Simulation summary

Q: What does TASK give for interstitial H near the interface of SiO2 on relaxed Si0.75Ge0.25(001) (0.2 Å into the Si0.75Ge0.25 from interface 1, bonded to 2 Si at charge +1, bonded to 1 Si at charge -1) (remark: one site in one model; a metastable level in HSE06; its depth differs with its charge; the same calculation in HSE06 missed its lab check)?
A: The transition level above valence band of Si0.75Ge0.25 (0/-1) is 0.39 eV.

Task: estimate the HSE06 result for interstitial Zn near the interface of amorphous Al2O3 on amorphous InGa3Zn2O8 (4.7 Å into the amorphous InGa3Zn2O8 from interface 2, bonded to 5 O at charge +2, Fermi level at the VBM of amorphous InGa3Zn2O8, against hcp Zn) (remark: one site in one model; includes a wider rearrangement of the stack; the defect moves or rebonds away from this site; not converged with the cell's size; a hybrid's energy for a metal is a doubtful reference; not checked against measurements).
Answer: formation energy (charge +2) -5.63 eV

Task: estimate the r2SCAN+rVV10 with HSE06 band edges result for substitutional S on the Te site in rhombohedral Bi2Te3 (site 6c, coordination Bi ×3, Te ×2, d_avg = 3.36 Å, μ_i = μ_i(pure element)) (remark: not checked against measurements).
Answer: formation energy with Fermi level in mid gap 0.00 eV and most stable charge with Fermi level in mid gap 0.00 e

Q: What does GGA-PBEsol give for diffusion of the interstitial F along the Σ7 (321)[-111] symmetric tilt grain boundary in CsCl-type RuAl (remark: not checked against measurements; some host atoms leave their sites in the lowest form)?
A: The migration barrier (along [-111]) is 0.73 eV, the migration barrier (along [1-45]) is 2.11 eV, the migration barrier in the easiest direction minus the bulk's is 0.61 eV and the migration barrier in the easiest direction minus the bulk's, plus the segregation energy is -1.58 eV.

Task: estimate the r2SCAN molecular dynamics result for a PKA on the O sublattice of HfO2 (monoclinic (baddeleyite), β = 99° with a < b < c, 3-coordinated by Hf, N = 192, T = 0 K, recoil direction d = [0.56 1 0.7], 55° from the direction to a bonded neighbour, 0.8 Å miss distance from the O atom 2.7 Å ahead) (remark: this method missed its lab check in oxides; from the kinematics of one head-on collision with a free atom).
Answer: minimum H ion energy to give the threshold recoil (for any lasting damage) 153 eV, minimum He ion energy to give the threshold recoil (for any lasting damage) 53.4 eV, minimum B ion energy to give the threshold recoil (for any lasting damage) 35.5 eV, minimum F ion energy to give the threshold recoil (for any lasting damage) 34.5 eV, minimum Ar ion energy to give the threshold recoil (for any lasting damage) 41.9 eV and minimum As ion energy to give the threshold recoil (for any lasting damage) 59.0 eV

Q: What does transition-state theory with Eckart tunneling on PBE0-D3(BJ)//ωB97X-D3(BJ) give for the gas-phase protolysis Cu(hfac)(vtms) + HI → Cu(vtms)I + Hhfac (Hhfac: hexafluoroacetylacetone (enol), hfac: hexafluoroacetylacetonate, vtms: vinyltrimethylsilane, SiC5H12) (remark: the same calculation in ωB97M-V missed its lab check on rates)?
A: The log10 of the rate constant in cm³ molecule⁻¹ s⁻¹ (100 °C, high-pressure limit) is -14.2, the log10 of the rate constant in cm³ molecule⁻¹ s⁻¹ (200 °C, high-pressure limit) is -14.1, the log10 of the rate constant in cm³ molecule⁻¹ s⁻¹ (300 °C, high-pressure limit) is -14.1 and the log10 of the rate constant in cm³ molecule⁻¹ s⁻¹ (400 °C, high-pressure limit) is -14.1.

Q: What does r2SCAN+rVV10 give for the reaction O-WCl3(OH)* + H2O → O-WCl2(OH)2* + HCl (co-reactant's ligand exchange; following O-H* + WCl5 → O-WCl4* + HCl and then O-WCl4* + H2O → O-WCl3(OH)* + HCl; the grafted W is bonded to one O and one OH of the surface) on OH-terminated α-cristobalite SiO2(101), 4.9 single SiOH/nm² (1.63 nm² surface cell)?
A: The Bader charge of the reacting W atom at the transition state is 2.62 e and the Bader charge of the reacting Cl atom at the transition state is -0.45 e.

Task: estimate the GGA-PBEsol result for the band of the rock of CH3 bonded to N (mixed with the antisymmetric N-C stretch of CH3 bonded to N; the 4th highest in wavenumber of 4 such; one mode per cell) at the reacting site before the step O-H* + O-SiMe2(NMe2)* → (O)2SiMe2* + HNMe2 (earlier: SiMe2(NMe2)2 binds at O-H and loses NMe2 as HNMe2) on amorphous InGaZnO4 slab bearing 6.9 OH per square nanometer of surface (cell area 1.2 nm²) (remark: not checked against measurements; one small patch, and a learned potential made the glass).
Answer: infrared intensity (per cell, field normal to the surface) 1.9 km/mol

Task: estimate the r2SCAN+rVV10 result for Cr on free-standing pristine 1L 1H-MoS2 under +4% biaxial strain (tensile) (remark: this method missed its lab check).
Answer: binding energy (at its deepest site, against the free atom, positive if bound) 1.86 eV, energy relative to the free atom (at the transition state for passing through) -0.09 eV, energy relative to bulk Cr (at its deepest site) 1.89 eV and energy relative to bulk Cr (at the transition state for passing through) 3.66 eV

Task: estimate the HSE06 ΔSCF result for a Si atom (bonded to 1 H at 1.49 Å and 3 Si at 2.29 to 2.34 Å; bonded to the added H; 0.9 Å into the Si from the interface) at interstitial H (charge -1; 1.0 Å into the Si from the interface) in a stack of Si4O5N2-covered Si(001) (remark: atoms' shifts narrowly missed their lab check; one small model of the interface; a bond of the stack has broken; the frozen core made Si's shifts 12% too large in test molecules).
Answer: core-level Si 2p binding-energy shift (relative to the mean line inside the Si without the defect) -0.65 eV

Task: estimate the r2SCAN+rVV10 result for the band of the torsion of CH3 bonded to two Mo and Pt (mixed with the symmetric Mo-C stretch of CH3 bonded to two Mo and Pt; one mode per cell) at the reacting site after the step Pt(MeCp)Me3 → Pt(MeCp)Me2* + Me* on bare Mo(110) (1.1 nm² cell) (remark: other bonds also changed, which the equation doesn't show; the product may have lower forms).
Answer: share of the named motion in the band 50 %

Task: estimate the ωB97M-V/SMD//B3LYP-D4 result for the third transition state in the aqueous cleavage of the Ge-Si bond of GeH2(OH)-SiH3 (a cluster model of SiGe) by F⁻ with NH4⁺ (3 further explicit waters, etchant at 1 mol/L, its parts already together, associative path; at this point: H transfer).
Answer: intrinsic atomic orbital charge on the central Ge 1.21 e and intrinsic atomic orbital charge on the leaving Si -0.07 e

Task: estimate the optB88-vdW//rev-vdW-DF2 result for the dissociation of adsorbed Si3H8 into adsorbed SiH3SiH2SiH2 and H on the Br-covered, Si-terminated Mo3Si(110) surface (7.4 Br nm⁻²) (surface cell area 1.35 nm²) (remark: the same calculation in rev-vdW-DF2 missed its lab check on clean surfaces' barriers; the layer rearranges into a higher form than its reference, and a lower one may exist; only an estimate, as no saddle converged).
Answer: reverse activation barrier from the separately adsorbed products 0.93 eV and energy of the transition state relative to the gas-phase reactant 0.82 eV

Q: What does ωB97M-V//ωB97X-D3(BJ) give for the gas-phase dissociation Co(acac)(C2H4)⁺ → Co(acac)⁺ + C2H4 (acac: acetylacetonato) (remark: not checked against measurements)?
A: The dissociation energy at 0 K is 1.68 eV.

Q: What does r²SCAN give for vacancy-assisted Bi migration in TiC [No. 225] (Ti-site substitutional–vacancy pair, vacancy also on the Ti site) (remark: not checked against measurements)?
A: The solute-vacancy binding energy (positive if they attract) is 3.20 eV.

Task: estimate the r2SCAN+rVV10 result for sphalerite-structure AlN:(Li,P) with 16.7 at.% Li and 16.7 at.% P relative to all cations (zero stress, one Al32Li8P8N48 special quasirandom structure (SQS)) (remark: not checked against measurements).
Answer: energy relative to the wurtzite phase -47.5 meV per formula unit